We ran LDA on YNi2Ga2 in Fddd and found that its density of electronic states g(E) within roughly 0.2 eV on either side of the Fermi level is 0.731 states/eV per atom.
When Pd7Sn in Fm-3m, #225 is calculated with optB88-vdW+SOC, the density of electronic states g(E) within roughly 0.2 eV on either side of the Fermi level is 1.177 states/eV per atom.
When Mg3Cu3Sb4 in P-43m, #215 is calculated with r²SCAN+D3(BJ), the density of electronic states g(E) within roughly 0.2 eV on either side of the Fermi level is 0.414 states/eV per atom.
We ran HSE06 on Hf5Ru3 in P4/mmm, #123 (constrained to the Ti5Ru3 lattice) and found that its density of electronic states g(E) within roughly 0.2 eV on either side of the Fermi level is 0.432 states/eV per atom, its Voigt–Reuss–Hill shear modulus is 158.1 GPa, its E_VRH is 412.0 GPa, its single-crystal elastic constant C11 is 603.0 GPa, its single-crystal elastic constant C12 is 230.4 GPa and its single-crystal elastic constant C13 is 244.4 GPa.
When Pd5NiGe4 in Pm, #6 (uniaxial strain ε = +1.5% along [100]) is calculated with LDA, the density of electronic states g(E) within roughly 0.2 eV on either side of the Fermi level is 0.212 states/eV per atom.
When Sr2WAgO6 in C2/m, #12 (uniaxial strain ε = +3.6% along [001]) is calculated with optB88-vdW, the density of electronic states g(E) within roughly 0.2 eV on either side of the Fermi level is 0.324 states/eV per atom.
When U2Ni2In in P4/mbm, #127 ((001) plane strained biaxially by +2.4%) is calculated with LDA, the density of electronic states g(E) within roughly 0.2 eV on either side of the Fermi level is 2.326 states/eV per atom, the spin polarisation of the electronic states near the Fermi level is 68.41 % and the largest local magnetic moment (spin contribution) is 0.923 Bohr magnetons.
We ran PBEsol on Ni7Li3 in C2/m, #12 and found that its density of electronic states g(E) within roughly 0.2 eV on either side of the Fermi level is 1.064 states/eV per atom, its spin polarisation of the electronic states near the Fermi level is -43.24 % and its largest local magnetic moment (spin contribution) is 0.485 Bohr magnetons.
We ran r2SCAN on Cd4SnSe2Te3 in R-3m (on the lattice of Pb4SnSe2Te3) (remark: doubtful) and found that its density of electronic states g(E) within roughly 0.2 eV on either side of the Fermi level is 0.277 states/eV per atom.
We ran PBEsol on FePt2Ni in P4/mmm, #123 (+1% [100] uniaxial strain, lateral dimensions fixed) and found that its density of electronic states g(E) within roughly 0.2 eV on either side of the Fermi level is 0.918 states/eV per atom, its spin polarisation of the electronic states near the Fermi level is -55.26 %, its largest local magnetic moment (spin contribution) is 3.127 Bohr magnetons, its energy difference ΔE with respect to the unstrained lattice is 1.330 meV/atom and its σ_uniaxial (tensile > 0) is 3.411 GPa.
When Sc2S in P63mc, #186 (pressurized to 1 GPa) is calculated with LAK, the density of electronic states g(E) within roughly 0.2 eV on either side of the Fermi level is 0.895 states/eV per atom.
We ran mBEEF on Ba2Ni4Zn3Ga in P-4m2, #115 and found that its density of electronic states g(E) within roughly 0.2 eV on either side of the Fermi level is 0.544 states/eV per atom.